Simulation summary

Task: estimate the SCAN+rVV10 result for the (100) face of KNaCdSnS4 in I-4 (7.0 Å thin film).
Answer: ionisation energy 6.16 eV

Task: estimate the LDA result for a sheet of In2PbF4 in I4/mmm (1 layer).
Answer: ionisation energy 5.43 eV

Q: What does HSE06 give for the (100) surface of CsNaTe in P4/nmm (5.2 Å film)?
A: The ionisation energy is 3.37 eV.

Q: What does PBEsol give for the (100) face of CdZnSe2 in Pmn21 (4.1 Å thin film)?
A: The ionisation energy is 5.94 eV.

Q: What does r2SCAN+rVV10 give for a two-dimensional structure of Hf3SnS8 in P2/m (1 layer thick)?
A: The ionisation energy is 6.86 eV.

Q: What does LDA give for a two-dimensional structure of YTeBr in Pmmn (2-layer)?
A: The ionisation energy is 5.66 eV.

Task: estimate the HSE06 result for a two-dimensional structure of cadmium iodide.
Answer: ionisation energy 7.04 eV

Q: What does PBEsol+D3 give for the (001) face of K2MgH4 in I4/mmm (6.7 Å thin film)?
A: The ionisation energy is 3.53 eV.

Q: What does MVS give for the (001) surface of KCN in Pmmn (21.1 Å film)?
A: The ionisation energy is 6.70 eV.

Q: What does PBEsol give for the (001) face of wolframite indium tantalate (5.2 Å thin film)?
A: The ionisation energy is 6.95 eV.

Task: estimate the HISS result for the (100) face of gadolinium(III) telluride in Pnma (11.9 Å thin film).
Answer: ionisation energy 6.52 eV

Q: What does HSE06 give for the (001) surface of RbO4I in I41/a (12.9 Å film)?
A: The ionisation energy is 9.00 eV.